First-principles data

Within r2SCAN meta-GGA, MoTa₅Si₈ in #38 is found to have a mean bond length at the Ta site for 10-fold coordination of 2.729 Å.